First-principles data

crystal	space group	functional	result
LaAu2ZnSi	I-4m2	r²SCAN	formation energy -0.64 eV per atom
Nb2VCu	Ama2	r²SCAN	density of states within about 0.2 eV of the Fermi energy 0.929 states/eV per atom; degree of spin polarisation around E_F 36.05 %; largest local magnetic moment (spin contribution) 1.068 Bohr magnetons